{"formula": "NbPt6Cd", "sg": "P4/mmm", "xc": "r²SCAN", "bulk modulus B [GPa]": 235}